{"formula": "ScPdCuGe2", "sg": "I-4m2", "case": "-3.6% biaxial strain in the (001) plane", "xc": "GGA-PBEsol", "remark": "without LO-TO splitting", "maximum zone-center phonon frequency (no LO-TO splitting) [1/cm]": 310}
{"formula": "Ge2InO7Y", "sg": "C2", "xc": "MACE-MPA-0 (machine-learned potential)", "incompressibility [GPa]": 120}
{"formula": "CuRbSe", "sg": "I4/mmm", "xc": "r²SCAN", "mean atomic volume [Å³/atom]": 36.6}
{"formula": "SnPb2Si", "sg": "R3m", "xc": "rev-vdW-DF2", "remark": "doubtful: it includes the strain energy of another functional's geometry", "ΔHf [eV atom⁻¹]": 0.37}
{"formula": "Cs3O2S2Ta", "sg": "Imm2", "case": "pressure: 1 GPa", "xc": "WC", "calculated VBM–CBM gap [eV]": 3.22}
{"formula": "Ga3AlBi3As", "sg": "Pm", "case": "on the lattice of Ga3AlSb3As", "xc": "MACE-MPA-0 (machine-learned potential)", "remark": "without LO-TO splitting", "maximum zone-center phonon frequency (no LO-TO splitting) [1/cm]": 334}
{"formula": "MoSi2Ti3", "sg": "P-3m1", "case": "lattice fixed to that of Ti3MoAl2", "xc": "DFT-LDA", "average DOS within approximately ±0.2 eV of the Fermi level [states/eV per atom]": 0.832}
{"formula": "Al3BP3Sb", "sg": "Amm2", "xc": "PET-OMat-S (machine-learned potential)", "incompressibility [GPa]": 82}
{"formula": "Rb2AuBr", "sg": "P4/mmm", "xc": "WC", "ΔHf [eV atom⁻¹]": -0.98}
{"formula": "BeBr4Cu2", "sg": "I-42m", "xc": "MACE-MPA-0 (machine-learned potential)", "ΔHf [eV atom⁻¹]": -0.72}
{"formula": "AgRh", "sg": "P-3m1", "xc": "GGA-PBEsol", "phonon resistivity ρph perpendicular to c at T = 300 K [μΩ-cm]": 10.39, "phonon-limited resistivity along the c axis at 300 K [μΩ-cm]": 12.99, "dimensionless electron–phonon coupling λel-ph": 0.265, "average distance an electron travels between collisions at 300 K [nm]": 8.316}
{"formula": "SnSi5", "sg": "P3m1", "xc": "GGA-PBEsol", "density [g cm⁻³]": 3.234, "average nearest-neighbour interatomic distance [Å]": 2.384, "lattice parameter a [Å]": 3.966, "cell parameter along the c axis [Å]": 9.769, "⟨dNN⟩ (Sn site, 4-fold coordination) [Å]": 2.527}
{"formula": "Al3AsGaN3", "sg": "Pm", "xc": "GGA-PBEsol", "ΔHf [eV atom⁻¹]": -0.71}
{"formula": "Ni2RuW", "sg": "I-4m2", "xc": "SG4", "mean atomic volume [Å³/atom]": 12.5}
{"formula": "anatase-type tin dioxide", "sg": "I4_1/amd", "xc": "PBE0", "max. Γ phonon freq. (computed cell) [1/cm]": 770.3}
{"formula": "GaO (gallium monoxide)", "sg": "Imm2", "case": "-1% axial strain in the [010] direction", "xc": "DFT-LDA", "mean atomic volume [Å³/atom]": 14.9}
{"formula": "Ge2Mo2NbZr", "sg": "P4mm", "xc": "HSE", "remark": "doubtful: the cell is unstable against strain in DFT", "C11 [GPa]": 225.0, "C12 [GPa]": 250.7, "C13 [GPa]": 110.1, "C33 [GPa]": 386.4, "C44 [GPa]": 88.25}
{"formula": "BiRhSe", "sg": "P2_13", "case": "pressure: 10 GPa", "xc": "HSE", "lattice parameter a [Å]": 6.148, "density [g cm⁻³]": 11.17, "average nearest-neighbour interatomic distance [Å]": 2.525, "⟨dNN⟩ (Bi site, 4-fold coordination) [Å]": 2.640, "experiment": "BiRhSe (pyrite type, P213) at ambient pressure: a = 6.283 Å (298 K, ordered), density = 10.47 g/cm³ (298 K, ordered, X-ray density)"}
{"formula": "InAuI2", "sg": "C2/m", "xc": "B1WC", "remark": "without LO-TO splitting", "maximum zone-center phonon frequency (no LO-TO splitting) [1/cm]": 199}
{"formula": "AgCl3Na2", "sg": "Immm", "case": "-1% equibiaxial strain in (001)", "xc": "r²SCAN", "mean atomic volume [Å³/atom]": 21.6}
{"formula": "NaBeP", "sg": "P4/nmm", "xc": "r²SCAN", "lattice parameter a [Å]": 3.760, "cell parameter along the c axis [Å]": 6.667, "density [g cm⁻³]": 2.219, "average nearest-neighbour interatomic distance [Å]": 2.465, "average distance between P and its 4 nearest neighbours [Å]": 2.261}
{"formula": "TaSnSe2", "sg": "P-6m2", "case": "-1.5% uniaxial strain along [1-100]", "xc": "rev-vdW-DF2", "average DOS within approximately ±0.2 eV of the Fermi level [states/eV per atom]": 0.431, "average electron speed at the Fermi level [10⁵ m/s]": 5.086, "strain-induced change in total energy [meV/atom]": 1.911, "uniaxial stress (+ tensile, − compressive) [GPa]": -1.755}
{"formula": "AlV5", "sg": "Cmmm", "case": "pressure: 5 GPa", "xc": "HISS", "average DOS within approximately ±0.2 eV of the Fermi level [states/eV per atom]": 0.507}
{"formula": "scheelite-type calcium molybdate", "case": "+3% strain along [110], no Poisson relaxation", "xc": "HSE", "average nearest-neighbour interatomic distance [Å]": 1.880, "shortest Mo nearest-neighbour distance [Å]": 1.764, "maximum first-shell bond length around molybdenum [Å]": 1.765}
{"formula": "Hf2N (dihafnium nitride)", "sg": "Pnnm", "xc": "r²SCAN", "density [g cm⁻³]": 13.41, "average nearest-neighbour interatomic distance [Å]": 2.234, "lattice parameter a [Å]": 5.187, "unit cell dimension b [Å]": 5.483, "cell parameter along the c axis [Å]": 3.231, "smallest separation between any hafnium atom and another atom [Å]": 2.234}
{"formula": "MnNiO6Pd", "sg": "P312", "xc": "HSE", "highest spin moment of any atom [μ_B]": 2.978}
{"formula": "AgBa2Fe", "sg": "R3m", "xc": "HSE", "magnetic moment per atom [μB/atom]": 0.00}
{"formula": "Mg2GeO4 (magnesium orthogermanate)", "sg": "Imma", "xc": "GGA-PBEsol", "static k value": 9.8}
{"formula": "GaGe4Mn4Zn3", "sg": "Amm2", "xc": "GGA-PBEsol", "mean atomic volume [Å³/atom]": 14.2}
{"formula": "Li6OTe2", "sg": "P-3m1", "xc": "GGA-PBEsol", "lowest zone-centre optic mode frequency (negative when imaginary) [1/cm]": 91.50, "ε∞ (isotropic average)": 6.077, "long-wavelength index of refraction (isotropic average)": 2.465, "signed birefringence (nε − nω)": 0.105}
{"formula": "CN3Ti4", "sg": "P2/m", "xc": "GGA-PBEsol", "lowest zone-centre optic mode frequency (negative when imaginary) [1/cm]": 221.3, "dimensionless electron–phonon coupling λel-ph": 0.493, "average distance an electron travels between collisions at 300 K [nm]": 5.831}
{"formula": "SnTeZr", "sg": "P4/nmm", "xc": "GGA-PBEsol", "mean atomic volume [Å³/atom]": 23.7}